First-principles data

| Formula | Space group | System | Functional | Result |
|---|---|---|---|---|
| Al2As4MgSn | I-42m | - | TM | theoretical energy gap 1.35 eV |
| N2NbZr | Pmmn | - | r²SCAN | formation enthalpy -1.57 eV atom⁻¹ |
| NiSi | Pmmn | - | BEEF-vdW | DOS within ~0.2 eV of EF 0.295 states/eV per atom; ⟨vF⟩ 5.767 10⁵ m/s |
| Hf2ZrSe4Te2 | P3m1 | at 2 GPa | r²SCAN+rVV10 | unit-cell parameter a 3.782 Å; lattice parameter c 18.66 Å; density 7.325 g/cm³; avg. NN distance rNN 2.707 Å; minimum distance from Te to its nearest neighbors 2.864 Å; first-shell Te bond distance (max.) 2.886 Å |
| AsNi5Si | P4/mmm | - | DFT-LDA | DOS within ~0.2 eV of EF 0.526 states/eV per atom |
| Au3RbS2 | P-3m1 | - | SevenNet-0 (machine-learned potential) | mean atomic volume 30.9 Å³ per atom |
| Al5P4Sb | I-4 | - | GGA-PBEsol | low-frequency dielectric constant 11.4 |
| ordered Cu3Te1.5Se0.5 | R3 | - | r²SCAN | mean atomic volume 19.1 Å³ per atom |